a system of composition SiHCl3 was studied in PBE-D3, where its crystal lattice energy equals 43.9 kJ/mol and its theoretical density equals 1.80 g/cm3.